crystal  symmetry  method  result
Ca$_{18}$B$_7$N$_7$F$_{36}$  P3  r²SCAN  density 2.97 g/cm³; energy above competing phases 32 meV/atom; cohesive energy 5.77 eV/atom
GeP$_2$  P$\bar{4}$2$_1$m  G0W0 from r2SCAN  least direct gap by G0W0 from r2SCAN 2.13 eV; excess of the least direct gap over the band gap by G0W0 from r2SCAN 0.35 eV
LuAuSi  P-6m2  PBE  theoretical band gap 0.00 eV
Er11Au3  P21/m  r²SCAN  density 10.68 g/cm³; states at Fermi level 0.74 per eV per atom